The initial uptake of HfCl4 after the inhibitor 3-hexyne (100 Pa; a layer with a one-molecule gap in each cell wherever it stays) on clean (111) surface of copper in comparison with amorphous Al₂O₃ bearing 7.2 OH per square nanometer (10 Pa precursor partial pressure) was studied in transition-state theory on optB88-vdW//r²SCAN+rVV10 (no better than guessing on published processes) (remark: r2SCAN+rVV10 missed its lab check on sticking probabilities; first steps on ideal surfaces, not a film's selectivity; one patch of a glass that a learned potential made; the limits are for a further step that takes 1 s or no time; the slab has a lower form; this approach missed its lab check on selectivity; uptake on Al2O3 may be too high), where its lower bound on the base-10 logarithm of the uptake rate on Cu(111) relative to Al₂O₃ at 150 °C equals -8.1, its lower bound on the base-10 logarithm of the uptake rate on Cu(111) relative to Al₂O₃ at 250 °C equals -9.6, its lower bound on the base-10 logarithm of the uptake rate on Cu(111) relative to Al₂O₃ at 350 °C equals -10.6, its maximum log10 ratio of uptake rates, Cu(111) over Al₂O₃, at 150 °C (upper bound) equals 0.0, its maximum log10 ratio of uptake rates, Cu(111) over Al₂O₃, at 250 °C (upper bound) equals 0.0 and its maximum log10 ratio of uptake rates, Cu(111) over Al₂O₃, at 350 °C (upper bound) equals 0.0.